Simulation summary

Task: estimate the r²SCAN result for vanadium replacing copper in rhombohedral beta-CuCNS (doped with 6.25% vanadium).
Answer: cell spin magnetic moment 4 Bohr magnetons

Task: estimate the rVV10 result for Hf3S4SeTe (space group Cm).
Answer: E_f -1.5 eV per atom

Q: What does r²SCAN give for a thin (100)-oriented layer of CdK2GeSe4 (with a thickness of about 8 Å, orientation given in the ordered crystal's own axes)?
A: The EA is 3.7 eV.

Task: estimate the r²SCAN result for the Ag2ScY3(110) surface (space group P4/mmm, no. 123) (d_slab = 10.1 Å).
Answer: D(E) averaged from about 0.2 eV below to about 0.2 eV above EF 1.053 states/eV per atom

Task: estimate the r²SCAN+rVV10 result for chromium replacing molybdenum in Chevrel-phase Mo3Te4 (1 out of 12) (remark: doubtful: it includes the strain energy of another functional's geometry).
Answer: substitutional energy 0.6 eV

Task: estimate the GGA-PBEsol result for the In3CoSc3Ge2(10-10) surface (space group P-62m, no. 189) (d_slab = 6.1 Å).
Answer: D(E) averaged from about 0.2 eV below to about 0.2 eV above EF 0.752 states/eV per atom

Q: What does PET-OMat-S (machine-learned potential) give for platinum replacing iridium in IrSb (space group P63/mmc, no. 194) (1 out of 24)?
A: The substitutional energy is -0.5 eV.

Q: What does HSE06 give for the ZrSbSe(100) surface (space group Immm, no. 71) (d_slab = 5.6 Å) (remark: doubtful)?
A: The D(E) averaged from about 0.2 eV below to about 0.2 eV above EF is 0.354 states/eV per atom.

Task: estimate the DD-r²SCANH result for Pd substituting for Mg in MgMoN2 (space group P63/mmc) (1 in 8).
Answer: calculated largest Eg near the Fermi energy 0.803 eV

Q: What does GGA-PBEsol give for Sc4HfAl2 (space group R-3m)?
A: The atomic volume is 21 Å³/atom.

Q: What does GGA-PBEsol give for SnHf2Ca3N6 (space group C2/m, no. 12)?
A: The directionally averaged hole effective mass (harmonic mean) is 0.432 m₀, the isotropic shear modulus μ (Hill approximation) is 118.1 GPa, the Young's modulus (Voigt–Reuss–Hill average) is 287.7 GPa, the maximum phonon frequency at Γ (simulation cell) is 613.4 cm-1, the formation energy referenced to the R-3m phases of CaHfN2 and CaSnN2 is 46.47 meV atom⁻¹ and the νH is 0.218.

Q: What does r²SCAN give for the SnGeSSe(100) surface (space group Pmmn, no. 59) (d_slab = 8.0 Å)?
A: The calculated band gap is 0.9 eV.

Task: estimate the HISS result for the Zn4CdS2Te3(010) surface (space group Cm, no. 8) (d_slab = 4.2 Å) (remark: doubtful: it includes the strain energy of another functional's geometry).
Answer: surface energy 0.2 J/m^2

Q: What does r²SCAN give for the SnVNbTi(110) surface (space group F-43m, no. 216) (d_slab = 6.8 Å) (remark: doubtful)?
A: The net spin moment is 0.3 μ_B/atom.

Q: What does r²SCAN give for a thin (111)-oriented layer of Nb (thickness ≈ 11 Å, W substituted for the outermost Nb)?
A: The D(E) averaged from about 0.2 eV below to about 0.2 eV above EF is 1.163 states/eV per atom.

Task: estimate the WC result for the Ni3Co2(110) surface (space group I4/mmm, no. 139) (d_slab = 6.9 Å).
Answer: D(E) averaged from about 0.2 eV below to about 0.2 eV above EF 1.235 states/eV per atom, near-EF spin polarization -74.11 % and largest single-site spin moment (m_max) 1.858 Bohr magnetons